Calculated properties

crystal	system	functional	remark	electromechanical coupling kt² [%]
(Ca, Ti)-codoped w-AlN with Ca on 8.33% and Ti on 8.33% of cation sites	zero pressure, one Al$_{40}$Ca$_{4}$Ti$_{4}$N$_{48}$ SQS	DFT-LDA	the same calculation in r2SCAN+rVV10 missed its lab check	10.5
silicon-doped wurtzite AlN (6.25% of the cation sites) with 2.08% compensating cation vacancies	(0001)-oriented film at -1% biaxial strain, single Al$_{44}$Si$_{3}$N$_{48}$ special quasirandom structure	r2SCAN meta-GGA	the same calculation in r2SCAN+rVV10 missed its lab check	4.9
wurtzite AlN doped with 16.7% B on the cation sites, with the dopants aligned in continuous columns along the c axis	variable-cell relaxation to zero stress, Al$_{40}$B$_{8}$N$_{48}$ supercell	r2SCAN+rVV10	this method missed its lab check	5.7
w-GaN:In with In at 16.7% of cation sites	zero pressure, one Ga$_{40}$In$_{8}$N$_{48}$ SQS	GGA-PBEsol	not checked against measurements	1.9